Simulation summary

Crystal	Space group	Theory	Result
orthorhombic AgPt₂Pd₂Sr	Imm2	PBEsol+U+SOC	N(E) within ~0.2 eV of EF 0.583 states/eV per atom
tetragonal ZnCuAgSiSe₄	I4̄	hybrid DFT (HSE06)	E_f -0.51 eV/atom